{"formula": "ordered Mg₀.₇₅Cd₀.₂₅Te", "sg": "P-43m, No. 215", "case": "Ti in an interstitial position (Tiᵢ), alloy with an ordered atomic arrangement", "xc": "r2SCAN+rVV10 with HSE06 band edges", "remark": "a lower state may be missing; a charge may not be stable; a further charge may be stable", "most positive thermodynamically stable charge state [e]": 3}
{"formula": "freestanding 2H-WS₂ (monolayer, 2% biaxial tensile strain) with one adsorbed Ti atom", "xc": "HSE", "maximum stable defect charge q_max [e]": 2, "q_min (stable charge states) [e]": 0.00}
{"formula": "rhombohedral Sb2Te3", "sg": "R-3m", "case": "Br on Te's site, on the 3a site with 6 Sb neighbours at a mean 3.17 Å", "xc": "HSE", "remark": "this method missed its lab check", "most positive thermodynamically stable charge state [e]": 1, "q_min (lowest stable charge state) [e]": 0.00}
{"formula": "ordered Hf₀.₅Zr₀.₅O₂", "sg": "P2₁, No. 4", "case": "Au in an interstitial position (Auᵢ), alloy with an ordered atomic arrangement", "xc": "HSE", "remark": "a lower state may be missing; the carriers may be the host's own; a charge may not be stable; a further charge may be stable; this method missed its lab check", "most positive thermodynamically stable charge state [e]": 4}
{"formula": "orthorhombic Sb₂Se₃", "case": "Br replacing Se (Br_Se), substitutional on Wyckoff letter c (multiplicity 4), antimony coordination number 3, mean neighbour distance 2.76 Å", "xc": "r2SCAN+rVV10 with HSE06 band edges", "remark": "a lower state may be missing; this method missed its lab check", "most positive thermodynamically stable charge state [e]": 1, "q_min (lowest stable charge state) [e]": -1}
{"formula": "rhombohedral Bi2Se3", "sg": "R-3m", "case": "Ce on Bi's site", "xc": "r2SCAN+rVV10 with HSE06 band edges", "remark": "a further charge may be stable; this method missed its lab check", "most positive thermodynamically stable charge state [e]": 1, "q_min (lowest stable charge state) [e]": 0.00}
{"formula": "ordered ZnSe₀.₂₅S₀.₇₅", "sg": "P-43m, No. 215", "case": "Ag in an interstitial position (Agᵢ), alloy with an ordered atomic arrangement", "xc": "DD-RSH-CAM", "remark": "a lower state may be missing; a further charge may be stable; this method missed its lab check", "most positive thermodynamically stable charge state [e]": 1, "q_min (lowest stable charge state) [e]": -1}
{"formula": "Al7BN8", "sg": "Cm", "case": "interstitial Pt, an ordered alloy", "xc": "DD-RSH-CAM", "remark": "a further charge may be stable; a lower state may be missing; this method missed its lab check", "most positive thermodynamically stable charge state [e]": 4}
{"formula": "F substituting for S in an isolated 2H-MoS₂ monolayer biaxially compressed by 2%", "xc": "dielectric-dependent range-separated hybrid r2SCAN", "maximum stable defect charge q_max [e]": 1, "q_min (stable charge states) [e]": -1}